formula; space group; theory; result
Ru5Rh3; Pmm2; r²SCAN; "L* (CIELAB colour) 88; CIE 1976 a* coordinate -1; b* 0.00; chroma (C*ab) 1"
ScNi6Si4; P-6m2; r²SCAN; "Sc 3d PDOS at EF (states/eV/Sc atom) 0.81; Ni 3d PDOS at EF (states/eV/Ni atom) 0.47; Si 3p PDOS at EF (states/eV/Si atom) 0.28"
Ag4HfF10; I4/m; r²SCAN; "magnitude of the Ag spin magnetic moment with spin-orbit coupling 0.33 μB; spin contribution to the total magnetic moment with SOC 1.94 μB per formula unit"
Mg2NiO3; P-3m1; r²SCAN+U; "ab-plane hole mass 1.8 m₀; hole effective mass along the c axis 11 m₀"